Simulation summary

Within HSE12, the (001) tetragonal LaPb surface [I4₁/amd, #141] (5.5 Å thick layer) (remark: doubtful: it includes the strain energy of another functional's geometry) is found to have a specific surface energy of 0.52 J/m2.
Within rVV10, orthorhombic CdSn₇O₈ [Pmm2, #25] is found to have a mean atomic volume of 18.4 A^3/atom.
Within r2SCAN, orthorhombic AgCu₇ [Cmmm, #65] is found to have a length of lattice vector a of 5.202 Å, a unit-cell edge length b of 10.39 Å and a lattice parameter c of 3.612 Å.
tetragonal NbIr₂Rh [P4/mmm, #123] was studied in HISS, where its bulk modulus B equals 351 GPa.
Within HSE06, a neutral Pd-site vacancy (V_Pd) (11-fold site) in tetragonal ScPd₅S [P4/mmm, #123] (calculated in a cell of 28 atoms) is found to have an electronic density of states near the Fermi level (within about 0.4 eV) of 0.300 states/eV per atom.
Within vdW-DF3-opt1, rhombohedral Zr₂Nb₂C₃ [R3m, #160] is found to have an electronic density of states near the Fermi level (within about 0.4 eV) of 0.498 states/eV per atom.
The (101) surface of IrCoGe4 [P4/mmm] (13.3 Å film) was studied in HSE06, where its computed energy gap equals 0.00 eV.
the (001) tetragonal Mo₂VO₆ surface [P4₂/mnm, #136] (12.5 Å thick layer) was studied in HSE06 (remark: doubtful: the cell's symmetry or starting geometry may have kept it from a lower structure), where its largest on-site spin moment equals 1.778 μB.
Within HSE06, the (001) orthorhombic BaAg₂GeS₄ surface [I222, #23] (8.0 Å thick layer) is found to have a computed energy gap of 2.81 eV. As measured, bulk BaAg2GeS4 (tetragonal, I-42m) has a band gap of 2.12 eV.
the (101) tetragonal Ir₄CuAl₅ surface [P4/mmm, #123] (8.8 Å thick layer) was studied in PBEsol, where its electron work function equals 4.30 eV.
the (001) orthorhombic UMoC₂ surface [Pnma, #62] (16.5 Å thick layer) was studied in HSE06 (remark: doubtful: it includes the strain energy of another functional's geometry), where its specific surface energy equals 3.28 J/m2.
Mg-site Cu (Cu_Mg) in cubic MgHfZn₂ [Fm3̄m, #225] (on 1 of 8 sublattice sites) was studied in PBEsol, where its electronic density of states near the Fermi level (within about 0.4 eV) equals 0.316 states/eV per atom.
A (101) slab of Pd₄Si (thickness: approx. 9 Å) was studied in PBEsol, where its length of lattice vector a equals 5.522 Å, its unit-cell edge length b equals 7.333 Å, its mean nearest-neighbour distance equals 2.360 Å and its thickness excluding van der Waals radii equals 7.820 Å.
Within r2SCAN, Ni substituting for In (site 2 of 2) in γ-InSe [R3m] (1 in 14) (remark: doubtful: it includes the strain energy of another functional's geometry) is found to have a substitution energy of 2.10 eV.
Within MACE-MPA-0 (machine-learned potential), a neutral Cu antisite on the Zr site (Cu_Zr) in tetragonal Zr₄CuGa [I422, #97] (24-atom cell, chemical potentials of the pure elements) (remark: doubtful: it relaxed to a cell whose proportions differ from the given one's by over 8%) is found to have a defect formation enthalpy ΔH_f of 1.12 eV.
BeInAlSe4 [I-4] was studied in r2SCAN, where its computed largest gap near E_F equals 2.076 eV and its computed HOMO-LUMO gap equals 2.076 eV.
the (010) monoclinic Y₆C₂N surface [C2/m, #12] (3.5 Å thick layer) was studied in r2SCAN, where its specific surface energy equals 1.15 J/m2.
Within PBEsol+SOC, orthorhombic UWB₄ [Cmmm, #65] (remark: doubtful) is found to have an electronic density of states near the Fermi level (within about 0.4 eV) of 0.795 states/eV per atom, a largest on-site spin moment of 0.278 μB and a maximum absolute local orbital moment of 0.376 μB.
monoclinic ordered Ga₀.₅Al₀.₅P₀.₂₅Sb₀.₂₅As₀.₅ [Pm, #6] was studied in PET-OMat-S (machine-learned potential), where its polycrystalline P-wave velocity equals 5.146 km/s, its v_t (polycrystal) equals 2.996 km/s and its Debye temperature from elastic wave velocities equals 341.2 K.
Within PBEsol, a neutral O-site vacancy (V_O) (site 1 of 4) in triclinic LuWO₄Cl [P1̄, #2] (28-atom cell, chemical potentials of the pure elements) is found to have a defect formation enthalpy ΔH_f of 5.65 eV.
Within LDA, N-site S (S_N) (next to 6 Mo) in hexagonal TiMo₃N₄ [P6₃/mmc, #194] (on 1 of 16 sublattice sites) (remark: doubtful: it includes the strain energy of another functional's geometry) is found to have a substitution energy of 2.53 eV.
Within HSE06, Mg-site Li (Li_Mg) (site 2 of 2) in orthorhombic Mg₂ZnSn₅O₈ [Pmm2, #25] (on 1 of 4 sublattice sites) (remark: doubtful: it includes the strain energy of another functional's geometry) is found to have a substitution energy of 1.17 eV.
Mo-site Ga (Ga_Mo) in 2H-MoS₂ (on 1 of 8 sublattice sites) was studied in r²SCAN+rVV10, where its substitution energy equals 4.87 eV.
Within PBEsol, a neutral O vacancy (next to 1 Hf, 1 Ti and 1 W) in Hf2WTiO8 [C2] (36-atom cell, from the pure elements) (remark: doubtful) is found to have a defect formation enthalpy ΔH_f of 5.59 eV.